Within PBE0-D3(BJ), the gas-phase reaction SbH2Et → SbH3 + C2H4 (remark: not checked against measurements) is found to have an activation enthalpy at 298 K (one step) of 236.2 kJ/mol and an activation entropy at 298 K and 1 bar (one step) of 3 J/(mol K).
the homogeneous gas-phase protolytic reaction between AlH2(C2H5) and H2 producing AlH3 and C2H6 was studied in PBE0-D3(BJ)//ωB97X-D3(BJ) (remark: the same calculation in ωB97M-V missed its lab check on activation energies), where its activation enthalpy at 298 K (from separated reactants, singlet path) equals 83.1 kJ/mol.